First-principles data

LDA (VWN) run on UGeSe [I4/mmm, tetragonal] finished: DOS near E_F (about ±0.2 eV) = 1.810 states/eV per atom, spin polarization near the Fermi level = 68.98 %, largest local magnetic moment (spin contribution) = 1.600 μ_B; vs measured: ordered moment 0.3 μB (UGeTe type, for U)